Calculated properties

| Crystal | Method | Remark | Result |
|---|---|---|---|
| Ni on Pt's site in free-standing monolayer 1T-PtS2 | hybrid DFT (HSE06) | a hybrid suits the metal reservoir poorly; not checked against measurements | formation energy when neutral (from fcc Ni and fcc Pt) 0.90 eV |
| free-standing 2H-MoS<sub>2</sub> monolayer with As at the S site | hybrid DFT (HSE06) | not checked against measurements | neutral formation energy referenced to solid As and α-S 2.24 eV |